{"formula": "tetragonal Ba4P2O", "sg": "I4/mmm", "case": "(001)-oriented surface, terminated by Ba over P, from the bulk band edges", "xc": "r2SCAN+rVV10", "VBM depth below vacuum [eV]": 3.13}
{"formula": "tetragonal SnGa2CdAs4", "sg": "I-42m", "case": "(001)-oriented surface, terminated by half a layer of Ga over 2 As, from the bulk band edges", "xc": "DFT-HSE06", "VBM depth below vacuum [eV]": 4.96}
{"formula": "rhombohedral GeSb2Te4", "case": "(10-14)-oriented surface, terminated by half a layer of Ge over Te, from the bulk band edges", "xc": "DFT-HSE06", "VBM depth below vacuum [eV]": 4.64}
{"formula": "orthorhombic Ga4CaBaO8", "sg": "Imm2", "case": "(010)-oriented surface, terminated by BaCaO2 over Ga2O3, from the bulk band edges", "xc": "DFT-HSE06", "VBM depth below vacuum [eV]": 6.01}
{"formula": "cubic ordered Sn0.5Si0.5F3", "sg": "Fm-3m", "case": "(111)-oriented surface, terminated by half a layer of Sn over 3 F, from the bulk band edges", "xc": "DFT-HSE06", "VBM depth below vacuum [eV]": 8.02}
{"formula": "BaMgCoF6", "sg": "C2/c", "case": "(112) surface, ending in 4 F over MgCo, from the bulk band edges", "xc": "r2SCAN+U", "VBM depth below vacuum [eV]": 6.32}
{"formula": "monoclinic Cu3POSe3", "sg": "Cm", "case": "(110)-oriented surface, terminated by half a layer of Se over Cu, from the bulk band edges", "xc": "DFT-r2SCAN", "VBM depth below vacuum [eV]": 5.02}
{"formula": "tetragonal VTa9O25", "sg": "I-4", "case": "(100)-oriented surface, terminated by half a layer of O over TaO2, from the bulk band edges", "xc": "DFT-HSE06", "VBM depth below vacuum [eV]": 8.43}
{"formula": "β-AgK2F4", "case": "(11-1)-oriented surface, terminated by KF over F, F, KF and 2 Ag, from the bulk band edges", "xc": "DFT-r2SCAN", "VBM depth below vacuum [eV]": 5.69}
{"formula": "orthorhombic TlKBr4", "sg": "Pnna", "case": "(010)-oriented surface, terminated by half a layer of K over Br, from the bulk band edges", "xc": "r2SCAN+rVV10", "VBM depth below vacuum [eV]": 6.34}
{"formula": "monoclinic BaSe2", "sg": "C2/c", "case": "(10-1)-oriented surface, terminated by Se over Ba, from the bulk band edges", "xc": "DFT-HSE06", "VBM depth below vacuum [eV]": 5.34}
{"formula": "tetragonal PdBaF4", "sg": "I4/mcm", "case": "(112)-oriented surface, terminated by F over 2 F, from the bulk band edges", "xc": "DFT-HSE06", "VBM depth below vacuum [eV]": 7.07}
{"formula": "double perovskite ReBa2NaO6", "case": "(100)-oriented surface, terminated by half a layer of Ba over O, from the bulk band edges", "xc": "DFT-HSE06", "VBM depth below vacuum [eV]": 4.90}
{"formula": "half-Heusler BiPdY", "case": "(110)-oriented surface, terminated by BiPdY over BiPdY, from the bulk band edges", "xc": "DFT-r2SCAN", "VBM depth below vacuum [eV]": 3.56}
{"formula": "trigonal Ba3P2S8", "sg": "P-3m1", "case": "(10-11)-oriented surface, terminated by 2 S over Ba, from the bulk band edges", "xc": "DFT-HSE06", "VBM depth below vacuum [eV]": 5.92}
{"formula": "orthorhombic VBiCaO5", "sg": "Pbca", "case": "(001)-oriented surface, terminated by O over O, from the bulk band edges", "xc": "DFT-HSE06", "VBM depth below vacuum [eV]": 7.71}
{"formula": "monoclinic Sc2BaSi3O10", "sg": "P2_1/m", "case": "(130)-oriented surface, terminated by O over O and O, from the bulk band edges", "xc": "DFT-r2SCAN", "VBM depth below vacuum [eV]": 7.59}
{"formula": "monoclinic IrCa3O6", "sg": "P2_1/c", "case": "(10-1)-oriented surface, terminated by O over O, from the bulk band edges", "xc": "DFT-HSE06", "VBM depth below vacuum [eV]": 6.77}
{"formula": "rock-salt PbSe", "case": "(100)-oriented surface, terminated by PbSe over PbSe, from the bulk band edges", "xc": "DFT-HSE06", "VBM depth below vacuum [eV]": 4.48}
{"formula": "BaGeF6", "sg": "R-3", "case": "(11-20) surface, ending in F over F and F, from the bulk band edges", "xc": "DFT-r2SCAN", "VBM depth below vacuum [eV]": 9.71}
{"formula": "triclinic W2CuNdO8", "sg": "P-1", "case": "(-111)-oriented surface, terminated by O over O and O, from the bulk band edges", "xc": "DFT-r2SCAN", "remark": "4f levels left out", "VBM depth below vacuum [eV]": 5.33}
{"formula": "RuNbSb half-Heusler", "case": "(111)-oriented surface, terminated by Sb over Ru, from the bulk band edges", "xc": "DFT-HSE06", "VBM depth below vacuum [eV]": 5.09}
{"formula": "cubic Zn4B6O12Te", "sg": "I-43m", "case": "(100)-oriented surface, terminated by half a layer of B over 2 Zn, from the bulk band edges", "xc": "DFT-HSE06", "VBM depth below vacuum [eV]": 8.37}
{"formula": "FeRh2S4", "sg": "Fd-3m", "case": "(110) surface, ending in S over Rh, from the bulk band edges", "xc": "DFT-r2SCAN", "VBM depth below vacuum [eV]": 5.53}